{"compound": "monoclinic NaNbO2F2", "space_group": "P21/c", "method": "DFT-r2SCAN", "average on-site force constant of Na [N/m]": 51, "average on-site force constant of Nb [N/m]": 571, "average on-site force constant of O [N/m]": 236, "average on-site force constant of F [N/m]": 117}
{"compound": "tetragonal silver phosphate", "space_group": "I-42m", "system": "mobile electrons", "method": "HSE06+SOC", "peak thermoelectric power factor per relaxation time at 300 K [×10¹⁰ W/(m K² s)]": 2.7, "peak thermoelectric power factor per relaxation time at 600 K [×10¹⁰ W/(m K² s)]": 7.5, "peak thermoelectric power factor per relaxation time at 900 K [×10¹⁰ W/(m K² s)]": 14}